{"formula": "reaction ReO3Cl(g) + e⁻ → ReO3⁺(g) + Cl⁻(g) + e⁻", "xc": "CCSD(T)//ωB97X-D3(BJ)", "remark": "not checked against measurements; some of this molecule's thresholds have a large triples correction", "thermochemical threshold energy at 0 K [eV]": 11.03}
{"formula": "gas-phase EI fragmentation InCl2(OCH2CF3) + e⁻ → [InCl(OCH2CF3)]⁺ + Cl + 2e⁻", "xc": "PBE0-D3(BJ)//ωB97X-D3(BJ)", "remark": "not checked against measurements", "thermochemical threshold energy at 0 K [eV]": 11.39}
{"formula": "gas-phase dissociative ionization e⁻ + InH2(NMe2) → InH2⁺ + NMe2 + 2 e⁻", "xc": "CCSD(T)//ωB97X-D3(BJ)", "remark": "not checked against measurements", "thermochemical threshold energy at 0 K [eV]": 9.49}
{"formula": "the gas-phase dissociative ionization e⁻ + SiMe(NH2)2 → SiMe(NH2) + NH2⁺ + 2 e⁻", "xc": "PBE0-D3(BJ)//ωB97X-D3(BJ)", "remark": "not checked against measurements", "thermochemical threshold energy at 0 K [eV]": 13.98}